1. GaAs(110) slab, initially bare, with Cl surface coverage of 5.9 atoms per square nanometre, 1.35 nm² surface cell: r2SCAN+rVV10 (remark: a rebuilt layer, which a real surface needn't reach; from a provisional projection) average Ga-As back-bond ICOHP before surface modification (bonds that stay intact, surface Ga that receives 1 added Cl) -5.17 eV, average Ga-As back-bond ICOHP after surface modification (unbroken bonds, surface Ga with 1 added Cl) -5.08 eV